DFT results

[GFN1-xTB (tight binding)] GeC3 (space group P-4m2), neutral Li interstitial, 32-site supercell: calculated largest eigenvalue gap in the neighborhood of the Fermi level = 2.787 eV, calculated E_LUMO − E_HOMO = 0.000 eV
[PBE0] ScInN2 (space group R-3m), neutral Sc-on-In antisite, 32-atom cell: calculated largest eigenvalue gap in the neighborhood of the Fermi level = 2.893 eV, calculated E_LUMO − E_HOMO = 2.893 eV